[PBEsol on r2SCAN+rVV10 geometries] slab model of the orthorhombic Pca21 Hf0.5Zr0.5O2 (100) surface (free-standing, 6 cation layers), polar axis c, Hf and Zr in alternate planes, 1×2 cell, bare, doped with 1 Y for Hf and 1 interstitial H per 51 Å² cell, dopants in the outermost cation layer at the face with the lower vacuum level before doping (remark: the same calculation in r2SCAN+rVV10 missed its lab check; the doped film is only metastable; the doped film is only metastable with the dopants in the middle): segregation energy from the film's middle (negative if favorable) = -1.525 eV per Y